When the (110) surface of CsVCl6 [F-43m] (10.6 Å film) is calculated with HISS (remark: doubtful: it includes the strain energy of another functional's geometry), the surface energy γ is 0.04 J/m². When a neutral Ba vacancy (V_{Ba}) in Ba2LaRuO6 [R-3, No. 148] (30-atom host supercell) is calculated with vdW-DF2 (remark: not the ground state; doubtful: the moment doesn't fit the electron count, so bands are partly filled on this k-mesh), the theoretical ε(lowest unoccupied) − ε(highest occupied) is 0.000 eV. When Y3Sc7 [C2/m, No. 12] is calculated with r2SCAN+rVV10, the density of states N(E) averaged over approximately EF ± 0.2 eV is 1.808 states/eV per atom. When a neutral H interstitial in PtAgF6 [R-3] (32-atom cell) is calculated with PBEsol, the density of states N(E) averaged over approximately EF ± 0.4 eV is 0.644 states/eV per atom.